- Cu₂InAlO₄ (C2/m, monoclinic), [100] axis strained uniaxially by -0.5%: PBEsol unit-cell parameter a 11.45 Å, lattice constant b 3.049 Å, lattice parameter c 5.411 Å, ρ_calc 5.909 g/cc, mean nearest-neighbor separation 1.879 Å, minimum first-shell coordination distance d_min of Al 1.905 Å
- HLuO2 (Pa-3), on the lattice of HInO2: PBEsol mean nearest-neighbor separation 1.454 Å, mean Lu-site bond distance (CN = 6) 2.197 Å
- NiAl₂ (I4/mmm, tetragonal), (001)-plane biaxial strain: -0.5%: RPBE calculated energy band gap 0.00 eV
- LuNbO₄ (lutetium niobate) (P-4m2, tetragonal): TPSS calculated energy band gap 1.53 eV
- Sr3FeO4F (I4/mcm): PBE+U heat of formation -2.92 eV/atom
- In3GaAlSb5 (P1), P1 order with 47% unlike pairs: PBE volume per atom 33.9 Å³ per atom
- La2ScAlSe6 (P4/mmm): SevenNet-l3i5+D3(BJ) (machine-learned potential) (remark: without LO-TO splitting) highest phonon wavenumber at q = 0 (without LO–TO splitting) 414 cm⁻¹
- Ni4N (Pm-3m): PET-OMat-S (machine-learned potential) isotropic shear modulus μ (Hill approximation) 63.88 GPa, Young's modulus (Voigt–Reuss–Hill average) 173.3 GPa, elastic tensor component C11 337.0 GPa, elastic tensor component C12 133.6 GPa, elastic tensor component C44 46.36 GPa
- Mg₃ZnO₄ (Cmmm, orthorhombic), -3% biaxial strain parallel to (001), zero out-of-plane strain: WC calculated lowest direct bandgap 3.802 eV
- In₂CS (P3m1, trigonal), (0001)-plane biaxial strain: +2%: PBE+D3(BJ) strain-induced change in total energy 8.601 meV atom⁻¹, mean in-plane stress σ_∥ (positive = tensile) 3.149 GPa
- WMo₃Se₄Te₄ (Imm2, orthorhombic): rVV10 effective mass of electrons 0.56 mₑ
- LiICl₂ (R-3m, rhombohedral), at 1.5 GPa: PBE+D3(BJ) calculated energy band gap 1.27 eV
- L12 NbRu3 (Pm-3m): MACE-MPA-0 (machine-learned potential) volume per atom 15.1 Å³ per atom
- BaIn2Al2 (Imm2), +3.6% biaxial strain in the (001) plane: r2SCAN+D3(BJ) density of states within about 0.2 eV of the Fermi energy 0.315 states/eV per atom
- Li2Nb3S6Te (Amm2): PET-OMAD-S (machine-learned potential) bulk modulus K 63 GPa
- Cr₂OSe (P-4m2, tetragonal): r2SCAN (remark: not the ground state) density of states within about 0.2 eV of the Fermi energy 0.113 states/eV per atom, spin polarization around the Fermi energy -5.43 %, largest single-site spin moment (m_max) 2.339 μ_B